Simulation summary

Compound, Symmetry, Method, Result
ZnVO(SeO3)2, P21/c, r2SCAN+U, magnetization M 0.05 μB/atom
Ti2FeIr9, P4/mmm, r2SCAN+SOC, magnetocrystalline anisotropy coefficient -4.79 MJ/m³; magnetocrystalline anisotropy energy -5.1 meV per magnetic atom; spin magnetisation 0.22 T
SrP2TeO8, P21/c, r²SCAN, electron DOS mass mde 3.6 m₀; 300 K effective density of conduction-band states NC 1.7e+20 per cm³; energy distance from the lowest conduction band to the next 0.04 eV; effective mass of a hole (m*h) 7.7 m₀; density-of-states mass md* for holes 8.5 m₀; effective density of states for holes at room temperature 6.2e+20 per cm³
Ca4Rh, I41/amd, r²SCAN, imaginary dielectric function ε2 (interband only) at 0.5 eV 61; imaginary dielectric function ε2 (interband only) at 0.75 eV 60; imaginary dielectric function ε2 (interband only) at 1 eV 31; imaginary dielectric function ε2 (interband only) at 1.25 eV 16; imaginary dielectric function ε2 (interband only) at 1.5 eV 10; imaginary dielectric function ε2 (interband only) at 2 eV 6.2
BaScPuO6, P-31c, r²SCAN, calculated minimum direct energy gap 1.98 eV; calculated band gap with SOC 1.57 eV
Al2(HPO3)3·4H2O, P21, r²SCAN, closest H–O contact distance 0.97 Å; closest H–P contact distance 1.39 Å; closest P–O contact distance 1.52 Å; closest Al–O contact distance 1.84 Å
Cs3Sn2Br3Cl4, Immm, r2SCAN+rVV10 shifted to the HSE06 gap, index of refraction for a-polarized light (589 nm) 2.20; refractive index along the b axis at 589 nm 2.61; index of refraction for c-polarized light (589 nm) 2.15
CeUO4, R-3m, r2SCAN+U, calculated band gap Eg 0.23 eV
Sr3TeO6, P-1, r2SCAN shifted to the HSE06 gap, long-wavelength refractive index 1.83; ε∞ 3.35; refractive index n (λ = 589 nm) 1.86; optical anisotropy Δn in the long-wavelength limit 0.006; double refraction for 589 nm light 0.006; Abbe's number 49
CaIr6Ga12, R-3m, r²SCAN, density of states at the Fermi level with spin-orbit coupling 0.32 per eV per atom
Mg2Zn3Sn, P63/mmc, r²SCAN, reflectivity at 450 nm 72 %; reflectivity at 550 nm 68 %; reflectivity at 633 nm 71 %; reflectivity at 650 nm 72 %
C12H8Br2CoN4, Pnnm, r2SCAN+rVV10, n(H 1s) per atom summed over filled states 0.6; occupied H 1s band centre relative to the VBM -6.61 eV; n(Br 4p) per atom summed over filled states 5.6; occupied Br 4p band centre relative to the VBM -2.03 eV